DFT results

When BaHfSeS<sub>2</sub> (P4/mmm) is calculated with r²SCAN+rVV10, the energy spacing of the two uppermost valence bands is 0.01 eV.
When ZrTiCu (I4mm) is calculated with DFT (r2SCAN), the real part ε<sub>1</sub> of the complex permittivity for 633 nm light is 2.3 and the imaginary part of the dielectric function at 633 nm is 29.
When ScTi<sub>4</sub>Ir<sub>5</sub> (P4/mmm) is calculated with DFT (r2SCAN), the stiffness matrix element C<sub>11</sub> is 386 GPa, the stiffness matrix element C<sub>12</sub> is 121 GPa, the stiffness matrix element C<sub>13</sub> is 162 GPa, the stiffness matrix element C<sub>33</sub> is 334 GPa, the stiffness matrix element C<sub>44</sub> is 83.1 GPa and the stiffness matrix element C<sub>66</sub> is 73.5 GPa.
We ran DFT (r2SCAN) on Ta<sub>4</sub>Mo<sub>3</sub>Cr (P4/mmm) and found that its minimum Ta–Cr interatomic distance is 2.73 angstrom and its minimum Ta–Mo interatomic distance is 2.77 angstrom.
We ran DFT (r2SCAN) on Hf<sub>2</sub>PdPt<sub>3</sub> (Pmc2<sub>1</sub>) and found that its Hf 5d PDOS per atom integrated over occupied states is 2.9, its DOS-weighted average of E − E<sub>F</sub> over occupied Hf 5d states is -3.78 eV, its Pd 4d PDOS per atom integrated over occupied states is 9.2, its DOS-weighted average of E − E<sub>F</sub> over occupied Pd 4d states is -3.85 eV, its Pt 5d PDOS per atom integrated over occupied states is 8.9 and its DOS-weighted average of E − E<sub>F</sub> over occupied Pt 5d states is -4.17 eV.
We ran r²SCAN + SOC on CsAu<sub>2</sub>AsSe<sub>4</sub> (I222) and found that its r²SCAN energy gap with spin-orbit interaction is 0.94 eV.
We ran DFT (r2SCAN) on CaYIr<sub>2</sub>Ge<sub>4</sub> (Immm) and found that its Ge 4p PDOS per atom integrated over occupied states is 2.9 and its DOS-weighted average of E − E<sub>F</sub> over occupied Ge 4p states is -3.21 eV.
We ran r²SCAN+U+rVV10 on Tl<sub>3</sub>MnCl<sub>6</sub> (P-1) and found that its volume per atom is 27.6 Å3/atom.
We ran DFT (r2SCAN) on LuFe<sub>5</sub>P<sub>3</sub> (Pnma) and found that its orbital-resolved DOS at E<sub>F</sub> for Lu 5d (eV⁻¹ per Lu atom) is 0.27, its orbital-resolved DOS at E<sub>F</sub> for Lu 4f (eV⁻¹ per Lu atom) is 0.004, its orbital-resolved DOS at E<sub>F</sub> for Fe 3d (eV⁻¹ per Fe atom) is 0.63 and its orbital-resolved DOS at E<sub>F</sub> for P 3p (eV⁻¹ per P atom) is 0.14.
We ran DFT (r2SCAN) on BaAu5 (R32) and found that its orbital-resolved DOS at E<sub>F</sub> for Ba 5d (eV⁻¹ per Ba atom) is 0.42 and its orbital-resolved DOS at E<sub>F</sub> for Au 5d (eV⁻¹ per Au atom) is 0.070.
When PtAlSn (F-43m) is calculated with DFT (r2SCAN), the interband ε<sub>2</sub> at 3 eV is 13 and the interband ε<sub>2</sub> at 5 eV is 6.5.
When La<sub>2</sub>NiGe<sub>3</sub> (P6/mmm) is calculated with DFT (r2SCAN), the volume per atom is 22.2 Å3/atom.